First-principles data

r2SCAN+rVV10 run on Cs2Hg3I8 in Cm, No. 8 finished: dE_g/dP = -66.4 meV/GPa, calculated volume deformation potential of the band gap aV = 0.66 eV, calculated change in the smallest direct energy gap per unit volumetric strain = 0.66 eV, bulk modulus B = 9.9 GPa
r²SCAN run on AgRuO4F in C2/m finished: dE_g/dP = -20.2 meV/GPa, calculated volume deformation potential of the band gap aV = 0.42 eV, calculated change in the smallest direct energy gap per unit volumetric strain = 0.29 eV, bulk modulus B = 21.0 GPa
r2SCAN+rVV10 run on C13H14N2O3S in P-1, No. 2 finished: dE_g/dP = -144 meV/GPa, calculated volume deformation potential of the band gap aV = 1.88 eV, calculated change in the smallest direct energy gap per unit volumetric strain = 1.74 eV, bulk modulus B = 13.0 GPa
r²SCAN run on La4Cu4O4SeS3 in P4mm, No. 99 finished: dE_g/dP = -7.9 meV/GPa, calculated volume deformation potential of the band gap aV = 0.68 eV, bulk modulus B = 86.1 GPa
r2SCAN+U run on Mg14NiCoO16 in Pmmm finished: dE_g/dP = -5.8 meV/GPa, calculated volume deformation potential of the band gap aV = 1.00 eV, volume dependence of the magnetic moment, ∂ln m/∂ln V = 0.06, bulk modulus B = 171 GPa
r2SCAN+rVV10 run on BaLaMnTe4 in P21/m finished: dE_g/dP = -20.0 meV/GPa, calculated volume deformation potential of the band gap aV = 0.70 eV, calculated change in the smallest direct energy gap per unit volumetric strain = 0.78 eV, volume dependence of the magnetic moment, ∂ln m/∂ln V = 0.14, bulk modulus B = 35.2 GPa
r2SCAN+rVV10 run on Y2MoTe3O12 in Pnma, No. 62 finished: dE_g/dP = -61.1 meV/GPa, calculated volume deformation potential of the band gap aV = 3.60 eV, calculated change in the smallest direct energy gap per unit volumetric strain = 3.60 eV, bulk modulus B = 59.0 GPa
r2SCAN+U run on Fe11O12 in P-1, No. 2 finished: dE_g/dP = -9.3 meV/GPa, calculated volume deformation potential of the band gap aV = 1.58 eV, volume dependence of the magnetic moment, ∂ln m/∂ln V = 0.12, bulk modulus B = 171 GPa
r²SCAN run on Ba5Er8Zn4O21 in I4/m, No. 87 (remark: 4f levels left out) finished: dE_g/dP = 0.2 meV/GPa, calculated volume deformation potential of the band gap aV = -0.03 eV, calculated change in the smallest direct energy gap per unit volumetric strain = -0.17 eV, bulk modulus B = 137 GPa
r2SCAN+rVV10 run on 1T-hafnium disulfide in P-3m1, No. 164 finished: dE_g/dP = -144 meV/GPa, calculated volume deformation potential of the band gap aV = 4.27 eV, calculated change in the smallest direct energy gap per unit volumetric strain = 1.99 eV, bulk modulus B = 29.6 GPa; vs measured: bulk modulus 31.9 GPa
r²SCAN run on Ti3Pt4Bi2Sb2 in I-42m, No. 121 finished: dE_g/dP = 16.0 meV/GPa, calculated volume deformation potential of the band gap aV = -1.99 eV, calculated change in the smallest direct energy gap per unit volumetric strain = -1.47 eV, bulk modulus B = 124 GPa
r²SCAN run on KSmP2S6 in P2_1, No. 4 (remark: 4f levels left out) finished: dE_g/dP = -77.3 meV/GPa, calculated volume deformation potential of the band gap aV = 1.53 eV, calculated change in the smallest direct energy gap per unit volumetric strain = 0.68 eV, bulk modulus B = 19.8 GPa
r2SCAN+rVV10 run on YTeI in Pmmn, No. 59 finished: dE_g/dP = -143 meV/GPa, calculated volume deformation potential of the band gap aV = 2.61 eV, calculated change in the smallest direct energy gap per unit volumetric strain = 2.15 eV, bulk modulus B = 18.2 GPa
r2SCAN+rVV10 run on AcHICl in R3m, No. 160 finished: dE_g/dP = -59.1 meV/GPa, calculated volume deformation potential of the band gap aV = 1.15 eV, calculated change in the smallest direct energy gap per unit volumetric strain = 1.03 eV, bulk modulus B = 19.4 GPa
r²SCAN run on half-Heusler DyNiBi (remark: 4f levels left out) finished: dE_g/dP = 4.2 meV/GPa, calculated volume deformation potential of the band gap aV = -0.38 eV, calculated change in the smallest direct energy gap per unit volumetric strain = -8.48 eV, bulk modulus B = 90.1 GPa
r²SCAN run on ZrNb3(PO4)6 in R3, No. 146 finished: dE_g/dP = 6.7 meV/GPa, calculated volume deformation potential of the band gap aV = -0.44 eV, calculated change in the smallest direct energy gap per unit volumetric strain = -0.28 eV, bulk modulus B = 65.8 GPa
r²SCAN run on BaSnGe3O9 in P-6c2 finished: dE_g/dP = 60.3 meV/GPa, calculated volume deformation potential of the band gap aV = -6.18 eV, calculated change in the smallest direct energy gap per unit volumetric strain = -6.33 eV, bulk modulus B = 103 GPa
r²SCAN run on Sc2SeO6 in P321 finished: dE_g/dP = 17.8 meV/GPa, calculated volume deformation potential of the band gap aV = -3.11 eV, calculated change in the smallest direct energy gap per unit volumetric strain = -3.61 eV, bulk modulus B = 175 GPa
r2SCAN+rVV10 run on CdZnTeSe in I2_12_12_1, No. 24 finished: dE_g/dP = 48.9 meV/GPa, calculated volume deformation potential of the band gap aV = -2.60 eV, calculated change in the smallest direct energy gap per unit volumetric strain = -2.60 eV, bulk modulus B = 53.1 GPa
r²SCAN run on Ag4Cu6F19 in I23, No. 197 finished: dE_g/dP = -13.6 meV/GPa, calculated volume deformation potential of the band gap aV = 0.76 eV, calculated change in the smallest direct energy gap per unit volumetric strain = 0.59 eV, volume dependence of the magnetic moment, ∂ln m/∂ln V = -0.05, bulk modulus B = 55.6 GPa
r2SCAN+U run on NaCr3O8 in C2/m, No. 12 finished: dE_g/dP = -0.7 meV/GPa, calculated volume deformation potential of the band gap aV = 0.03 eV, calculated change in the smallest direct energy gap per unit volumetric strain = 0.65 eV, volume dependence of the magnetic moment, ∂ln m/∂ln V = 0.01, bulk modulus B = 36.9 GPa
r²SCAN run on stannite CuZn2GaSe4 in I-42m finished: dE_g/dP = 71.7 meV/GPa, calculated volume deformation potential of the band gap aV = -4.83 eV, calculated change in the smallest direct energy gap per unit volumetric strain = -4.83 eV, bulk modulus B = 67.4 GPa
r²SCAN run on AgP3O9 in C222_1, No. 20 finished: dE_g/dP = 36.2 meV/GPa, calculated volume deformation potential of the band gap aV = -2.16 eV, calculated change in the smallest direct energy gap per unit volumetric strain = -2.04 eV, volume dependence of the magnetic moment, ∂ln m/∂ln V = -0.63, bulk modulus B = 59.5 GPa
r²SCAN run on KRuTeO6 in P312, No. 149 finished: dE_g/dP = 3.8 meV/GPa, calculated volume deformation potential of the band gap aV = -0.16 eV, calculated change in the smallest direct energy gap per unit volumetric strain = -0.22 eV, volume dependence of the magnetic moment, ∂ln m/∂ln V = 0.02, bulk modulus B = 42.1 GPa